Calculated properties

* Ca2AuP [Fm-3m]: SOGGA11 hole mass (harmonic mean over directions) 0.095 m_e, shear modulus (Hill average) 29.58 GPa, Young's modulus (Hill average) 73.44 GPa, elastic constant C11 111.3 GPa, elastic constant C12 15.34 GPa
* Ta3Tl [P4/mmm]: r2SCAN+SOC density of states within about 0.2 eV of the Fermi level 0.507 states/eV per atom, mean Fermi velocity 3.767 10⁵ m/s